{"compound": "Mo4C3", "space_group": "P-6m2", "method": "r²SCAN", "net moment [μB/atom]": 0.00}
{"compound": "Ca9P", "space_group": "P-3m1", "method": "r²SCAN", "net moment [μB/atom]": 0.11}